DFT results

With PW91, we obtain for MoW2Al [Imm2] (remark: doubtful: it includes the strain energy of another functional's geometry) a ΔH_mix relative to Mo3Al (Immm) and W3Al (Immm) of 5.613 meV/atom.